Formula	Symmetry	Theory	avg. Bader vol. (Zr) [Å³]	avg. Bader vol. (Pt) [Å³]	avg. Bader vol. (Zn) [Å³]
Zr2Pt2Zn15	R-3m	DFT-r2SCAN	16.3	20.7	13.8